First-principles data

Cs3TlBi2 (Ibam)
functional: r²SCAN+rVV10
bulk modulus K: 11 GPa

CaGdMg2 (P4/mmm)
functional: r²SCAN+rVV10
formation energy per atom: -0.08 eV atom⁻¹

La4Ge7 (C222_1)
functional: r2SCAN
average volume per atom: 24.7 Å3/atom

ScZr3BN3 (Pm-3m)
functional: r2SCAN
average volume per atom: 12.5 Å3/atom